Computed values

Si0.5Ge0.5(100), with OH on each dimer's Si and H on its Ge, on alternate sides of the row, F atom (in C5H2F6O2; bonded to C; one of 6 alike) of reacted hexafluoroacetylacetone (enol) (inserted into a surface Ge-Si bond), coverage 0.82 per nm²; r2SCAN+rVV10 (remark: one random arrangement of the alloy; other products may be lower); bond length F-C: 1.34 Å; height above the adsorbate-free surface's top heavy atom: 2.6 Å
bare bixbyite In2O3(111), F atom (bonded to C; one of 6 alike) of intact adsorbed hexafluoroacetylacetone (enol), coverage 0.56 per nm²; r2SCAN+rVV10; bond length F-C: 1.34 Å; height above the adsorbate-free surface's top heavy atom: 2.7 Å
clean MgO(100) slab, F atom (bonded to C, and to Mg of the surface) of intact adsorbed hexafluoroacetylacetone (enol), adsorbed at a surface density of 0.71 × 10¹⁴ per cm²; r2SCAN+rVV10 (remark: at best metastable, as a reacted form is lower; a bond of the surface opens); bond length F-C: 1.37 Å; bond length F-Mg (to the surface): 2.26 Å; height above the adsorbate-free surface's top heavy atom: 2.3 Å
amorphous Al2O3 with 7.2 F per nm², F atom (bonded to C, and to Al of the surface) of intact adsorbed hexafluorobutadiene, coverage 0.90 per nm²; r2SCAN+rVV10 (remark: one small patch, and a learned potential made the glass; the surface is metastable, as it has a lower form); bond length F-C: 1.41 Å; bond length F-Al (to the surface): 2.03 Å; height above the adsorbate-free surface's top heavy atom: 0.1 Å
clean C54-TiSi2(001), F atom (bonded to C, and to Ti of the surface) of intact adsorbed CH3F, adsorbed at a surface density of 0.64 × 10¹⁴ per cm²; r2SCAN+rVV10 (remark: the thin slab distorts; the surface is metastable, as it has a lower form); bond length F-C: 1.43 Å; bond length F-Ti (to the surface): 2.18 Å; height above the adsorbate-free surface's top heavy atom: 2.2 Å
bare AlN(10-10), F atom (bonded to C; one of 4 alike) of intact adsorbed hexafluoroacetylacetone (enol), coverage 1.08 per nm²; r2SCAN+rVV10 (remark: at best metastable, as a reacted form is lower); bond length F-C: 1.31 Å; height above the adsorbate-free surface's top heavy atom: 3.7 Å